| Formula | Symmetry | Case | Functional | Remark | Lattice thermal conductivity at 300 K (with only the defect's force-constant change, as if it had no mass) [W/(m K)] |
|---|---|---|---|---|---|
| cubic BAs | F-43m | interstitial N, charge -1, no free-carrier scattering, 1e20 defects/cm³ | r2SCAN + T-matrix and Boltzmann transport | this method missed its lab check on dopants that give free carriers; rough, as an atom is too loosely held to be harmonic | 203 |